Calculated properties

According to r²SCAN, a cadmium atom occupying a gallium lattice site next to the lithium interstitial in wurtzite GaN (P6_3mc, No. 186) (in the q = 0 charge state) (remark: such values missed their lab check) has an initial-state N 1s core-level binding-energy shift relative to the perfect crystal, averaged over 2 atoms 1.7 Å from the defect center of -0.31 eV, an initial-state shift in N 1s core-electron binding energy (ΔCEBE) from its perfect-crystal value, for a single atom 2.7 Å from the defect center of 0.21 eV, an initial-state shift in N 1s core-electron binding energy (ΔCEBE) from its perfect-crystal value, for a single atom 2.8 Å from the defect center of 0.28 eV, an initial-state shift in N 1s core-electron binding energy (ΔCEBE) from its perfect-crystal value, for a single atom 2.9 Å from the defect center of -0.61 eV, an initial-state shift in N 1s core-electron binding energy (ΔCEBE) from its perfect-crystal value, for a single atom 3.0 Å from the defect center of -0.52 eV and an initial-state N 1s core-level binding-energy shift relative to the perfect crystal, averaged over 2 atoms 3.7 Å from the defect center of 0.14 eV.